Q: What does DFT-PBEsol give for the point defect As_Mg in rock-salt MgO (neutral charge state with 1 unpaired electron)?
A: The As–O distance to the 4 nearest O neighbors is 2.17 Å, the As–O stretching force constant for the 4 nearest O neighbors is 1.7 eV/Å², the interatomic distance r between As and its 5th–6th closest O atoms is 2.34 Å and the bond-stretching force constant k between As and its 5th through 6th closest O atoms is 3.5 eV/Å².

Q: What does DFT-HSE06 give for the point defect As_i in monoclinic HfO2 (q = +3)?
A: The distance between As and its nearest O neighbour is 1.74 Å, the bond-stretching force constant k between As and its nearest O neighbor is 23.6 eV/Å², the distance between As and its 2nd closest neighboring O atom is 1.77 Å, the As–O stretching force constant for the 2nd nearest O atom is 18.5 eV/Å², the As–O distance (3rd nearest O atom) is 1.78 Å and the k_stretch(As–O) for the 3rd nearest O is 16.4 eV/Å².